crystal; symmetry; system; theory; remark; result
m-hafnia; -; Mo interstitial, net spin 1 μB at charge +3 and 2 μB at charge +2, in a metastable form at charge +2; DD-r2SCAN; "a lower electronic state was found; the host also self-traps holes; such values missed their lab check"; PL FWHM (0 K, hole capture, initial charge +2) 0.43 eV
SiH₃Cl adsorbed on the (111) facet of NiSi₂ with Si as the terminating layer; -; -; RPBE//rev-vdW-DF2; the same calculation in rev-vdW-DF2 missed its lab check; "energy of adsorption (negative = exothermic) 0.15 eV; ΔE_form with SiH₄, HCl and H₂ gases as the energy reference -0.54 eV"
gas-phase dissociative ionization e⁻ + AlMe2(NMe3) → AlMe2 + NMe3⁺ + 2 e⁻; -; -; r2SCAN-D4//ωB97X-D3(BJ); not checked against measurements; thermodynamic threshold (T = 0 K) 8.49 eV
gas-phase ion-pair formation e⁻ + SiH2(NMe2) → SiH2⁻ + NMe2⁺ + e⁻; -; -; CCSD(T)//ωB97X-D3(BJ); "not checked against measurements; a ground state's spin is unsure; the ion is taken intact, though it has a lower isomer"; thermodynamic threshold (T = 0 K) 10.85 eV
the reaction SiH4* + Cl* → SiH3* + HCl* on Si-terminated PtSi(011) (axes b < a < c); -; -; optB88-vdW//rev-vdW-DF2; not checked against measurements; energy of reaction with all species adsorbed separately 0.67 eV
rutile germania; P4₂/mnm; Al atom occupying a Ge lattice site; DD-RSH-CAM; "a lower state may be missing; the host's gap may be too wide; this method missed its lab check"; "(+1/0) defect level above the top of the valence band 0.67 eV; donor ionization energy (+1/0) 4.56 eV; acceptor ionization energy (0/-1) 1.44 eV; (0/-1) defect level below the bottom of the conduction band 3.80 eV"
Ge(100)-(2×1), with one H on each dimer atom; -; methylsilane adsorbed, 1.28 nm² cell; transition-state theory on HSE06-D3(BJ)//r2SCAN+rVV10; not checked against measurements; "log10(k_des/s⁻¹) for molecular desorption at 150 °C 11.8; log10(k_des/s⁻¹) for molecular desorption at 250 °C 12.4; log10(k_des/s⁻¹) for molecular desorption at 350 °C 12.8; log10(k_des/s⁻¹) for molecular desorption at 450 °C 13.0"
gas-phase reaction Si(SiH3)F3 → Si(SiH3)F2 + F; -; -; ωB97M(2)//PBE0-D3(BJ); -; BDE_298 661.5 kJ/mol
tetragonal (P42/nmc) Hf₀.₅Zr₀.₅O₂ co-doped with 6.25 at.% Al and 6.25 at.% Ta (cation basis); -; stress-free, one quasi-random Hf14Zr14Al2Ta2O64 cell; PBEsol; "not checked against measurements; the tetragonal cell is distorted, and is tetragonal only on average"; "smallest pseudocubic lattice constant 5.043 angstrom; intermediate edge length of the pseudocubic cell 5.075 angstrom; max(a_pc, b_pc, c_pc) 5.227 angstrom"
Wulff-shaped particle of cubic (Fm-3m) ZrO2; -; bare, from bulk and surface energies alone; r2SCAN+rVV10; "this method missed its lab check; rests on films that keep their phase only while their symmetry is held"; equivalent sphere diameter below which it is more stable than the monoclinic (P21/c) phase (at that phase's density) 2.2 nm
β-Si3N4(0001) with 6.0 OH and 6.0 NH per nm²; -; etch step (*N)2(*NH)SiF + H2O(g) → (*N)2SiF(OH)···*NH2 (H2O adding across the Si-N back bond (to *NH)), 1.50 nm² cell; r2SCAN+rVV10; the surface is metastable, as it has a lower form; "Si-O distance at the transition state (a bond that the reaction forms) 1.83 Å; N-H distance at the transition state (a bond that the reaction forms) 1.33 Å; scissile O–H bond length in the transition structure 1.17 angstrom; lower bound on the wavenumber of the unstable (imaginary) mode at the TS 1150 cm⁻¹"
the gas-phase reaction MoO2Br2 + HOSiH2OSiH2OH → MoO2(OSiH2OSiH2OH)Br + HBr; -; "second reactant: a molecular model of a pair of neighbouring silanols; surface modeled: silica"; ωB97X-D3(BJ); the new group bends back onto the metal, which a surface may not allow; "d(Mo–O) of the new bond in the first product 1.87 angstrom; Mayer bond order (MBO) of the newly formed Mo–O bond in the first product 0.84; Hirshfeld atomic charge of molybdenum in product 1 0.92 e"
reaction Mo(N(CH3)2)4* → Mo(CH3NCH2)(N(CH3)2)3* + H* on Mo/N-terminated β-Mo2N(001); -; -; r2SCAN+rVV10//rev-vdW-DF2; "the same calculation in rev-vdW-DF2 missed its lab check; may include the slab's own magnetism"; "E_a from the adsorbed reactant 0.69 eV; energy of the activated complex relative to the reactant in the gas phase -4.18 eV"
indium substituted for one silicon atom 2.6 Å beneath the silicon-terminated (011) surface of RhSi with the MnP-type structure; -; axes b < a < c; rev-vdW-DF2; -; "vertical position of In above the clean surface's outermost atoms -2.33 angstrom; In displacement from the ideal lattice site 0.24 angstrom; distance from the indium atom to its nearest rhodium neighbor 2.60 angstrom; distance from the indium atom to its nearest silicon neighbor 2.84 angstrom; In Bader charge 0.68 e; maximal displacement magnitude among host atoms 0.51 angstrom"
amorphous phase of In-Ga-Zn-O with 1:3:2 cation stoichiometry; -; "Ga atom (bonded to 5 O; 3.49 Å from the defect) at an O vacancy holding one H (charge +1; as H on metal; the missing O was bonded to 1 Ga and 3 Zn; nearest metals Ga at 1.7 Å, Zn at 2.1 Å, Zn at 2.1 Å, Zn at 2.3 Å and Ga at 3.0 Å)"; r2SCAN; "such values missed their lab check; a learned potential made the glass"; "⁷¹Ga C_Q 24.3 MHz; asymmetry parameter of the nuclear quadrupole interaction 0.38"
Ti segregated at the Σ9 (114)[11̄0] symmetric tilt grain boundary in fcc Cu; -; one solute atom per 1.08 nm²; r2SCAN; this method missed its lab check; impurity segregation energy from substitutional solution in bulk copper, energetically most favourable site (negative if bound) -0.42 eV
the gas-phase reaction Cu(iPr-fmd) → Cu + iPr-fmd; -; iPr-fmd: N,N'-diisopropylformamidinato; ωB97M(2)//PBE0-D3(BJ); not checked against measurements; BDE_298 282.3 kJ/mol
CH₃C(C)CH* on Al/Co-terminated CoAl(110); -; -; r2SCAN+rVV10//rev-vdW-DF2; "the same calculation in rev-vdW-DF2 missed its lab check; the slab's lower magnetic state isn't used"; reaction energy of formation from gaseous CH₄ and gaseous H₂ 4.44 eV
amorphous InGaZnO4 (cooled at 270 K/ps); -; O atom (bonded to 1 Ga and 3 Zn at 1.84 to 2.17 Å), defect-free, quenched sample 7; r2SCAN; "such values missed their lab check; a learned potential made the glass"; "oxygen-17 quadrupolar coupling C_Q -3.60 MHz; asymmetry parameter of the nuclear quadrupole interaction 0.06"
wet-etch reaction in which aqueous OH⁻ breaks the Si-Si bond of silicon modeled as a Si(OH)₃-SiH₃ cluster; -; 6 further explicit waters, etchant at 1 mol/L, an alternative to the lowest path found, associative path; r2SCAN-D4/SMD//B3LYP-D4; this method missed its lab check; Gibbs free energy of activation ΔG‡ at 25 °C for the greatest climb from the reactants or any previously reached minimum 57.2 kJ/mol
clean Si(111)-2×2 with adatoms; -; gain peak (mostly the Si-H stretch of SiH bonded to four Si) in the infrared difference spectrum (after less before, reacting groups only, field normal to the surface, 20 cm-1 line width) of the step SnH4(g) → SnH3* + H* (at an adatom and the nearest rest atom (bare Si and bare Si)), 1.5 nm² cell; r2SCAN+rVV10; the product may have lower forms; band position (harmonic approximation) 2119 cm⁻¹
AlH(CH₃)Cl* on Al/Ir-terminated IrAl(110); -; -; rev-vdW-DF2; "this method missed its lab check; a bond is so stretched that an adsorbate may be little more than its pieces"; "energy of adsorption (negative = exothermic) -3.05 eV; ΔE_f [Al(s), CH₄(g), HCl(g), H₂(g) reference] -3.08 eV"
wurtzite Zn0.67Mg0.33O with Na on 4.17% of the cation sites and compensating vacancies on 2.08% of the O sites; -; stress-free, one quasi-random Zn30Mg16Na2O47 cell, single domain; PBEsol; not checked against measurements; "piezoelectric stress constant e33 1.46 C/m2; piezoelectric stress constant e31 -0.58 C/m2; piezoelectric stress constant e15 -0.44 C/m2; piezoelectric modulus e31,f of a laterally clamped film -1.40 C/m2"
rutile-phase TiO₂ containing 2 Al in place of Ti and 1 vacant O site per 16 formula units; -; lowest arrangement found, (110) film strained 50% of the way to the lattice of SnO2, space group Cm, the ideal rutile cell's axes a ≤ b; PBEsol; "not checked against measurements; the rutile cell can't hold a distortion that may lower it; for one orientation of the dopants"; "length of lattice vector a 4.575 angstrom; b lattice parameter 4.575 angstrom; cell length c 3.072 angstrom; V per formula unit 32.14 Å^3; max(abs(α − 90°), abs(β − 90°), abs(γ − 90°)) 1.4 °"